DFT results

Within r2SCAN meta-GGA, tetragonal BaMgAlSn2 in I-4m2 is found to have a states at Fermi level with spin-orbit coupling of 0.42 per eV per atom.
Within r2SCAN meta-GGA, tetragonal Ti2NbAuN in P4/mmm is found to have a net spin moment (with spin-orbit coupling) of 0.37 μB per formula unit.
tetragonal Ti4ZnIn3 in P4/mmm was studied in r2SCAN meta-GGA, where its field gradient Vzz (Zn) equals -4.95 ×10²¹ V/m², its field gradient's asymmetry (Zn) equals 0.00, its quadrupole coupling size (Zn) equals 14.6 MHz and its highest NQR line (Zn) equals 4.38 MHz.
Within r²SCAN+rVV10, triclinic (H3O)Na3(UO2)2(SeO3)4·H2O in P-1 is found to have an elastic constant (C45) of -3.1 GPa, an elastic constant (C46) of -1.6 GPa and an elastic constant (C56) of -0.5 GPa.